First-principles data

DFT (r2SCAN) predicts that GaAl2As3 in P3m1, #156 has a c33 of 163.2 GPa, a c44 of 36.55 GPa, a Voigt-Reuss-Hill Poisson ratio ν_VRH of 0.251, an empirical-model Hv of 6.758 GPa, a polycrystalline longitudinal elastic wave velocity v_l of 5.647 km/s and a polycrystalline transverse sound velocity of 3.255 km/s. DFT (r2SCAN) gives Ta7Pt6 in R-3m a c33 of 473.8 GPa, a c44 of 98.90 GPa, a Voigt-Reuss-Hill Poisson ratio ν_VRH of 0.283, a polycrystalline longitudinal elastic wave velocity v_l of 4.898 km/s, a polycrystalline transverse sound velocity of 2.695 km/s and a θ_D from elastic constants of 349.6 K. DFT (r2SCAN) predicts that TiNi6Ge in P4/mmm, #123 has a c33 of 295.6 GPa, a c44 of 134.1 GPa, a Voigt-Reuss-Hill Poisson ratio ν_VRH of 0.298, a polycrystalline longitudinal elastic wave velocity v_l of 6.298 km/s, a polycrystalline transverse sound velocity of 3.380 km/s and a θ_D from elastic constants of 502.2 K. hybrid DFT (HSE06) gives CoWAs2 in P6_3/mmc, #194 a c33 of 334.1 GPa, a c44 of 163.5 GPa, a Voigt-Reuss-Hill Poisson ratio ν_VRH of 0.260, a polycrystalline longitudinal elastic wave velocity v_l of 5.629 km/s, a polycrystalline transverse sound velocity of 3.207 km/s and a θ_D from elastic constants of 434.3 K.